Formula & Space group & System & Theory & Remark & Result \\
\hline
monoclinic HfO2 & P21/c & interstitial Rh, net spin 1 μB at charge +2 and 0 μB at charge +1 & HISS & the host also self-traps holes; such barriers missed their lab check, and real ones can be far lower & Marcus barrier for valence-band hole capture by the +1 charge state 0.85 eV \\
diamond-cubic germanium & - & substitutional silicon dopant complexed with a substitutional nitrogen dopant (Si_Ge–N_Ge), total magnetic moment 0 μB for q = +1 and 1 μB for q = 0 & HISS & other motions may carry the capture; the carrier moves to other atoms on the way, and a lower barrier may exist; such barriers missed their lab check, and real ones can be far lower & ΔEb for e⁻ capture (Marcus), initial charge state +1 0.22 eV \\